formula; space group; case; method; remark; result
LaFeF₆; Fm-3m, no. 225; -; DFT-PBEsol; -; magnetic moment 0.6 Bohr magnetons per atom
La₂ReO₅(101) surface; I4/m, no. 87; 9.9-Å-thick slab; CHGNet 0.3.0 (machine-learned potential); -; surface formation energy 0.8 J/m2
NaSrVF₆; P312, no. 149; neutral point defect Srᵢ, supercell of 27 atoms; r²SCAN+D3(BJ)-ATM; -; "net spin magnetic moment per cell 8 μB; highest spin moment of any atom 2.202 μB"
W₃VS₅Se₃; Pm, no. 6; neutral point defect v_W (site 3 of 3), relative to the pure elements, supercell of 24 atoms; rVV10; -; formation enthalpy 4.6 eV
Si₈C₇Ge; Pmm2, no. 25; neutral point defect V_Si (site 4 of 6), relative to the pure elements, supercell of 32 atoms; SCAN+rVV10; doubtful: it includes the strain energy of another functional's geometry; formation enthalpy 6.0 eV
Sr₂CaPt₈Pd; C2/m, no. 12; neutral point defect V_Pt (6-fold site), supercell of 36 atoms; vdW-DF2; -; DOS near E_F (about ±0.4 eV) 0.590 states/eV per atom
TiVMoCo(110) surface; F-43m, no. 216; 6.3-Å-thick slab; HISS; -; DOS near E_F (about ±0.2 eV) 0.536 states/eV per atom
WO2; Fm-3m; -; DFT-PBEsol; -; DOS near E_F (about ±0.4 eV) 1.230 states/eV per atom
Rh₄Al(110) surface; I4/m, no. 87; 8.4-Å-thick slab; DFT-r2SCAN; -; "average nearest-neighbour interatomic distance 2.521 Å; geometric slab thickness excluding atomic radii 7.140 Å; minimum atomic pair distance r_min 2.474 Å"
CrMoF6; R-3; -; HISS; -; "calculated max. energy gap near E_F 4.291 eV; calculated HOMO-LUMO gap 4.291 eV; highest spin moment of any atom 2.605 μB"
NbW₆Al; C2/m, no. 12; -; DFT-HSE06; -; DOS near E_F (about ±0.4 eV) 0.461 states/eV per atom
Ti2RuCoSi2; Pmn21; (100) surface, 7.6 Å film; r²SCAN+rVV10; -; DOS near E_F (about ±0.2 eV) 0.766 states/eV per atom
Sn5Ge7; P2; neutral Ge vacancy (site 2 of 4), 24-atom cell; DFT-r2SCAN; -; DOS near E_F (about ±0.4 eV) 0.216 states/eV per atom
Zr₃Fe₂Au(101) surface; P4/mmm, no. 123; 11.8-Å-thick slab; MACE-MPA-0 (machine-learned potential); -; surface formation energy 1.8 J/m2
Cu6MnWSe8; P-4m2; neutral Se interstitial, 32-atom cell, from the pure elements; DFT-PBEsol; -; formation enthalpy 1.2 eV
Ba₂Au₅Ga; -; thin (100)-oriented layer, slab thickness of about 10 Å, surface indexed in the ordered cell; DFT-r2SCAN; -; work function Φ 3.9 eV
Hf₃Au₂Al; Fd-3m, no. 227; point defect Cd_Au, 1 out of 8; DFT-HSE06; -; calculated HOMO-LUMO gap 0.000 eV
NbCo; Pnma; (001) surface, 10.0 Å film; DFT (LDA); -; work function Φ 3.9 eV
AcBr₂I(001) surface; Cmcm, no. 63; 9.5-Å-thick slab; r²SCAN+SOC; doubtful: it includes the strain energy of another functional's geometry; surface formation energy 0.2 J/m2
MgRuRhSi; F-43m; Ga substituting for Si, 1 in 8; r²SCAN-L; -; DOS near E_F (about ±0.4 eV) 0.423 states/eV per atom
TaSn₄S₇Se₃; P3m1, no. 156; point defect Ga_Sn (site 3 of 4), 1 out of 12; HSE06+D3(BJ); -; ΔE_sub 0.4 eV
4Hb-TaS2; P63/mmc; Br substituting for S (site 1 of 2), 1 in 24; r²SCAN+D3(BJ)-ATM; -; DOS near E_F (about ±0.4 eV) 0.536 states/eV per atom
Ti₃Ir₂Si₃; Cmcm, no. 63; neutral point defect V_Si (next to 2 Ir and 7 Ti), supercell of 48 atoms; DFT-r2SCAN; -; DOS near E_F (about ±0.4 eV) 0.607 states/eV per atom
Zn3Se2Te; P63mc; (10-10) surface, 7.1 Å film; DFT-r2SCAN; -; "average nearest-neighbour interatomic distance 2.431 Å; geometric slab thickness excluding atomic radii 5.339 Å; minimum atomic pair distance r_min 2.330 Å"